reaction Ti(CH3CH(CH3)O)3(CH3C(CH3)O)* → Ti(CH3CH(CH3)O)3* + CH3C(CH3)O* on N/Ti-terminated TiN(100) by r2SCAN+rVV10//rev-vdW-DF2 (remark: this method puts whole depositions too far uphill) → reaction energy (each species adsorbed separately) 1.44 eV